Simulation summary

| Crystal | Symmetry | Theory | Result | experimental value |
|---|---|---|---|---|
| CdTe/Hg0.125Mg0.875Te on CdTe(001) | - | HSE06+SOC | electron barrier from the first layer into the second 0.730 eV; hole barrier from the first layer into the second 0.459 eV; computed first layer's gap 1.27 eV; computed second layer's gap 2.46 eV | - |
| Al (100)/In2O3 (110) | - | r2SCAN+rVV10 | shortest distance across 1.77 Å; interface dipole 0.398 eV | - |
| trigonal HfRuRh2In2 | P3m1 | DFT (r2SCAN) | density 11.98 g/cm³; energy above competing phases 29 meV/atom; cohesive energy 5.37 eV/atom; states at Fermi level 0.28 per eV per atom | - |
| rhombohedral lanthanum aluminate | - | hybrid DFT (HSE06) | computed least direct gap 5.37 eV | band gap 5.6 eV (perovskite) |